crystal & symmetry & case & expt. & method & remark & result \\
\hline
Y5Si4 & Pnma & dilute Zr solute & - & r²SCAN & it replaces Y & solution energy E_sol at solute saturation 0.21 eV; relaxation volume ΔV_rel -7.8 Å³ per solute atom; impurity moment μ_imp 0.6 μ_B \\
Zn2YLaAs2O2 & P4mm & Y monovacancy, growth conditions giving the lowest defect formation energy & - & r2SCAN with HSE06 band edges & - & defect formation enthalpy with the Fermi energy at midgap 2.58 eV \\
AlInTe3 & Cc & Te-on-Al antisite defect, growth conditions giving the lowest defect formation energy & - & r2SCAN+rVV10 with HSE06 band edges & further charges may be stable & defect formation enthalpy with the Fermi energy at midgap 1.17 eV \\
ZnTmCsSe3 & Cmcm & Mg-on-Tm substitution, growth conditions giving the lowest defect formation energy & - & r2SCAN+rVV10 with HSE06 band edges & further charges may be stable & charge-state +1 formation energy (EF at the VB maximum) 0.64 eV; charge-state 0 formation energy (EF at the VB maximum) 0.52 eV; charge-state -1 formation energy (EF at the VB maximum) 1.16 eV \\
D03 Co3Fe & - & dilute Mn dopant & - & r²SCAN & it replaces Co & solution energy E_sol at solute saturation -0.04 eV; relaxation volume ΔV_rel 2.3 Å³ per solute atom; impurity moment μ_imp 3.4 μ_B \\
zirconium oxysulfide (ZrOS) & P213 & O monovacancy & - & r2SCAN with HSE06 band edges & further charges may be stable & (+2/+1) CTL above the VBM 1.70 eV; (+2/+1) CTL below the CBM 1.84 eV; (+1/0) CTL above the VBM 2.26 eV; (+1/0) CTL below the CBM 1.28 eV \\
Nb4SnBa6O18 & R-3m & Sn-on-Nb antisite defect, 6c position, (x, y, z) = (0, 0, 0.28) & - & r2SCAN with HSE06 band edges & further charges may be stable & zero-phonon transition energy for electron capture by the q = 0 defect 3.97 eV; Franck–Condon shift for electron capture at charge 0 1.20 eV; mean phonon energy ħω for electron capture at q = 0 50 meV; Huang–Rhys factor (lower bound) for electron capture in the 0 charge state 23.8; classical barrier for nonradiative electron capture in the 0 charge state 1.59 eV; PL peak position for radiative electron capture by the 0 charge state 2.77 eV \\
Fe0.75In1.25O3 & R-3c & randomly substituted solid solution & - & r2SCAN+U & - & mean separation between nearest-neighbor iron and oxygen atoms 2.07 Å; mean separation between nearest-neighbor indium and oxygen atoms 2.18 Å \\
Sr3Ir4Ga4 & I-43m & dilute Al solute & - & r²SCAN & it replaces Ga; with a chemical potential of -1.1 eV for the replaced atom & solution energy E_sol (elemental solute reference) -1.23 eV \\
HfGeO4 & I41/a & (101) surface, ending in O over Ge, from the bulk band edges & - & HSE06 & - & electron affinity (EA) 2.9 eV \\
(211) B2 cesium iodide surface & - & terminated by a half-occupied layer of CsI over CsI, from the bulk band edges & CsI (Pm-3m): electron affinity = 0.1 eV & HSE06 & - & electron affinity (EA) 0.8 eV \\
Hf3SiO8 & I-42m & Hf self-interstitial & - & r2SCAN with HSE06 band edges & further charges may be stable & (+4/+2) CTL above the VBM 3.88 eV; (+4/+2) CTL below the CBM 2.44 eV; (+2/+1) CTL above the VBM 5.05 eV; (+2/+1) CTL below the CBM 1.27 eV; (+1/0) CTL above the VBM 5.17 eV; (+1/0) CTL below the CBM 1.15 eV \\